We ran rVV10 on monoclinic GeIBr2 [#12] (at a pressure of 2 GPa) (remark: without LO-TO splitting) and found that its ω_max(Γ) is 299 cm⁻¹.